reaction Mo(CH2CHCH2)Cp(CO)2* → MoCp(CO)2* + CH2CHCH2* on Mo(111) | harmonic transition-state theory on optB88-vdW//rev-vdW-DF2 (remark: the same calculation in rev-vdW-DF2 missed its lab check on barriers) | log10 of the forward rate constant in s⁻¹ (200 °C): 12.0 | log10 of the forward rate constant in s⁻¹ (300 °C): 12.5 | log10 of the forward rate constant in s⁻¹ (400 °C): 12.8 | log10 of the backward rate constant in s⁻¹ (300 °C, per site at unit coverages): -2.0 | log10 of the reaction probability per collision from the gas (300 °C): 0.0